First-principles data

DFT (r2SCAN) predicts that Al2O3: α-Al2O3 with 1 O and 1 H added, in charge state −1, structure c92a01 has a ΔE vs. initial structure of -1.49 eV.